Simulation summary

zinc tin phosphide (ZnSnP2) [Aem2, No. 39] | r²SCAN | V/N 23 Å3/atom
CoNi4Al5 [P3m1], -2.4% biaxial strain in the (0001) plane | GGA-PBEsol | V/N 12 Å3/atom
GdCdAsO [P4/nmm, No. 129] | LDA+U+SOC | electron effective mass 0.13 m0
HfZrSi2C4 [P3m1, No. 156], biaxially strained by +4.5% in the (0001) plane | r²SCAN | lattice parameter along the a axis 3.477 angstrom | unit-cell edge length c 10.73 angstrom | ρ_calc 5.530 g/cm³ | average nearest-neighbor distance 1.996 angstrom | minimum first-shell coordination distance d_min of Zr 2.139 angstrom | longest Zr–X distance (X = first-shell neighbor) 2.217 angstrom